Computed values

compound & space group & system & theory & remark & result \\
\hline
V$_{2}$SiN$_{2}$S$_{2}$ & P$\bar{6}$m2 & neutral vacant S site (Va$_\text{S}$), cell size N$_{atoms}$ = 28 & HSE06 & doubtful & calculated largest gap near E$_{F}$ 0.225 eV; calculated energy of the lowest unoccupied state relative to the highest occupied state 0.225 eV \\
Al$_{3}$Zn$_{2}$La$_{2}$ & Cmcm & - & r2SCAN & - & formation energy -0.44 eV per atom \\
(11$\bar{2}$0) Au$_{2}$Nb surface & P6/mmm & 4.6 Å thick layer & HSE06 & - & workfunction 4.93 eV \\
TlCdCrCl6 & P312 & (11-20) surface, 13.0 Å film & HSE12 & doubtful: it includes the strain energy of another functional's geometry & surface energy γ 0.21 J/m² \\
AsSe$_{2}$ & C2/m & 2D sheet, 1-layer & r2SCAN+rVV10 & - & energy of cleavage 0.32 J/m² \\
Ga$_{3}$Pt$_{4}$YLa$_{2}$ & C222 & neutral Ga-on-Pt antisite defect (Ga$_\text{Pt}$) (site 3 of 3), relative to the pure elements, supercell of 30 atoms & PBEsol & - & E$_{f}$ 1.26 eV \\
V2Pt3 & I4/mmm & - & HSE06 & - & density of states N(E) averaged over approximately E$_{F}$ ± 0.4 eV 0.526 states/eV per atom \\
Mo$_{7}$Nb & P4/mmm & - & PBEsol & - & density of states N(E) averaged over approximately E$_{F}$ ± 0.4 eV 0.543 states/eV per atom \\
NiS$_{6}$F$_{2}$ & C2/m & 2D sheet, 1-layer & HSE06 & not the ground state & maximum site-projected spin moment 1.711 Bohr magnetons \\
ruthenium dioxide & P4$_{2}$/mnm & S dopant on an O site (S$_\text{O}$), sublattice concentration 1/16 & PBEsol & - & substitution energy E$_{sub}$ 2.40 eV \\
(110) NiRh$_{2}$Ge surface & Fm$\bar{3}$m & 6.2 Å thick layer & HSE06 & doubtful: the cells may be in different spin or electronic states, so their differences needn't come from the stated change & density of states N(E) averaged over approximately E$_{F}$ ± 0.2 eV 0.207 states/eV per atom; spin polarisation near the Fermi level 23.19 %; maximum site-projected spin moment 1.373 Bohr magnetons \\
L12 Pd$_{3}$Ti & - & Zn dopant on a Pd site (Zn$_\text{Pd}$), sublattice concentration 1/24 & PBEsol+SOC & - & density of states N(E) averaged over approximately E$_{F}$ ± 0.4 eV 1.100 states/eV per atom \\